| formula | space group | method | remark | energy of mixing from AlN and InN in the Fm-3m structure [meV/atom] |
|---|---|---|---|---|
| cubic ordered Al0.75In0.25N | Pm-3m | PBEsol | doubtful: it includes the strain energy of another functional's geometry | 251.8 |